## Sc$_5$Cu$_5$O$_{13}$ (space group No. 1), (211) surface, top layer O, then 2 O, from the bulk band edges
r2SCAN results
ionization energy: 5.24 eV

## SnRhCuS$_4$ (space group No. 74), (001) surface, top layer 2 S, then 2 Sn, from the bulk band edges
HSE06 results
ionization energy: 5.91 eV